Computed values

| compound | space group | case | functional | remark | bulk elastic modulus [GPa] |
|---|---|---|---|---|---|
| TiNb4 | C2/m | - | DFT-PBEsol | - | 168 |
| Zr3AlSe | Cmcm | - | DFT-r2SCAN | - | 110 |
| La4PTe2S | P2/m | - | DFT-PBEsol | - | 71 |
| InSiO3 | P-31m | constrained to the InGeO3 lattice | SevenNet-l3i5 (machine-learned potential) | - | 78 |
| Mo3GaC2 | P6_3/mmc | - | DFT-PBEsol | - | 239 |
| Zr6PdSe2 | P-62m | - | DFT-r2SCAN | - | 126 |
| Cs4Pd2Te3Se | Cmc2_1 | Cm ordering, 50% unlike pairs | DFT-PBEsol | - | 24 |
| LuRu2BP | Cmcm | - | DFT-r2SCAN | - | 198 |
| Sc2TiPd | P4/mmm | on the lattice of Sc2ZrPd | MACE-MPA-0 (machine-learned potential) | - | 57 |
| MnCoGe | P-62m | - | DFT-r2SCAN | doubtful: it relaxed to a cell whose proportions differ from the given one's by over 8% | 140 |
| Ba2PtNiSb2 | P-6m2 | - | DFT-PBEsol | - | 61 |
| ScHfSn | P4/nmm | - | PET-MAD-S 1.6 (machine-learned potential) | - | 77 |
| TlCrF6 | R-3 | - | DFT-r2SCAN | - | 33 |
| Sc2V3Rh | R-3m | - | SevenNet-0 (machine-learned potential) | - | 130 |
| ZnTiGa2 | P4/mmm | constrained to the MgTiGa2 lattice | PET-MAD-S 1.6 (machine-learned potential) | - | 73 |
| GaAl4N2As3 | I-4m2 | - | SG4 | - | 105 |